{"formula": "monoclinic ZrCr₂Te₄", "sg": "No. 12", "xc": "r²SCAN+rVV10", "rigidity modulus [GPa]": 33, "E-modulus [GPa]": 82}
{"formula": "tetragonal Ag₂Ba₄SiSe", "sg": "No. 123", "xc": "r²SCAN", "rigidity modulus [GPa]": 19, "E-modulus [GPa]": 49}